Calculated properties

crystal; system; functional; result
In₅AlTeSe₃S₂; 2D sheet; DFT (PBEsol); mean in-plane Young's modulus of the sheet 52.17 N/m
Al₃BN₄; 2D sheet; DFT (PBE); mean in-plane Young's modulus of the sheet 135.7 N/m
gallium(II) selenide (GaSe); 2D sheet; MACE-MPA-0 (machine-learned potential); mean in-plane Young's modulus of the sheet 63.62 N/m
Pb3I5Cl; sheet; MACE-MPA-0 (machine-learned potential); mean in-plane Young's modulus of the sheet 14.81 N/m
W3Te2Se4; sheet; DFT (r2SCAN); mean in-plane Young's modulus of the sheet 110.8 N/m
GaAlSe₂; 2D sheet; DFT (PBE); mean in-plane Young's modulus of the sheet 65.69 N/m
AlB₃N₄; 2D sheet; DFT (PBE); mean in-plane Young's modulus of the sheet 182.3 N/m
Ga₂TeS; 2D sheet; PET-OMAD-S (machine-learned potential); mean in-plane Young's modulus of the sheet 57.43 N/m
FeScCl₆; 2D sheet; DFT (PBE); "mean in-plane Young's modulus of the sheet 20.05 N/m; largest spin moment on one atom 3.867 μB"
Mo₂SeSTe₂; 2D sheet; r²SCAN+rVV10; mean in-plane Young's modulus of the sheet 103.5 N/m
Sn₄SeS₇; 2D sheet; PET-MAD-S 1.6+D3(BJ) (machine-learned potential); mean in-plane Young's modulus of the sheet 67.76 N/m
GaAl₃TeSeS₂; 2D sheet; MACE-MPA-0 (machine-learned potential); "mean in-plane Young's modulus of the sheet 50.49 N/m; energy of mixing from Ga4TeSeS2 and Al4TeSeS2 as such sheets -35.55 meV/atom"
H₂MgO₂; 2D sheet; SevenNet-l3i5 (machine-learned potential); mean in-plane Young's modulus of the sheet 67.75 N/m
Al₃BP₄; 2D sheet; DFT (PBEsol); mean in-plane Young's modulus of the sheet 69.02 N/m
Ga₆Te₃Se₂S; 2D sheet; PET-OMAD-S+D3(BJ) (machine-learned potential); mean in-plane Young's modulus of the sheet 62.65 N/m
Hf₂TeSe₃; 2D sheet; CHGNet 0.3.0 (machine-learned potential); mean in-plane Young's modulus of the sheet 22.24 N/m
molybdenum(IV) selenide (MoSe₂); 2D sheet; PET-MAD-S 1.6 (machine-learned potential); mean in-plane Young's modulus of the sheet 98.59 N/m
hafnium(IV) telluride (HfTe₂); 2D sheet; CHGNet 0.3.0 (machine-learned potential); mean in-plane Young's modulus of the sheet 9.57 N/m
GaInSSe; 2D sheet; DFT (PBEsol); mean in-plane Young's modulus of the sheet 63.53 N/m
InAl₅TeSe₃S₂; 2D sheet; DFT (PBEsol); mean in-plane Young's modulus of the sheet 66.10 N/m